formula  space group  system  theory  remark  result
rhombohedral ordered HfGa0.5Al1.5  R-3m  -  v2-sregTM  -  average DOS within approximately ±0.2 eV of the Fermi level 0.338 states/eV per atom
MgFe2O3  Immm  -  r2SCAN meta-GGA  doubtful: the run may have ended in a false, metastable or unconverged electronic or spin state  enthalpy of formation -1.80 eV/atom
rhombohedral CaGa4P4S  R3m  -  DFT (PBEsol)  -  electron effective mass 0.14 m_0
orthorhombic intermetallic AuCu2  Immm  -  PET-OMAD-S (machine-learned potential)  without LO-TO splitting  highest-frequency Γ mode without LO–TO splitting 198 cm-1
rhombohedral ordered IrPTe0.75S0.25  R3  -  PET-OMat-S (machine-learned potential)  -  G_VRH 99.15 GPa; E_Hill 247.1 GPa; highest zone-center phonon frequency of the computed cell 391.8 cm-1; enthalpy of mixing ΔH_mix from the P213 end members IrPTe and IrPS 58.02 meV atom⁻¹; isotropic Poisson ratio (VRH) 0.246; aggregate compressional wave velocity V_P 5.414 km/s
triclinic CdGaAlSSe3  P1  (001) biaxial strain, ε = +1%  r2SCAN meta-GGA  -  ΔE vs. the undeformed cell 0.663 meV atom⁻¹; ⟨σ_∥⟩ (tension positive) 0.416 GPa
tetragonal intermetallic MnFe2Co3  P4/mmm  -  MEAM (force field)  -  wavenumber of the lowest-lying optical phonon at the Brillouin zone centre (negative if imaginary) 145.8 cm-1
rhombohedral intermetallic LaAuMn2  R3m  -  r2SCAN meta-GGA  not the ground state  wavenumber of the lowest-lying optical phonon at the Brillouin zone centre (negative if imaginary) 69.77 cm-1